| Crystal | Symmetry | Theory | QSGW direct band gap [eV] |
|---|---|---|---|
| In2Si2O7 | C2/m | QSGW | 7.26 |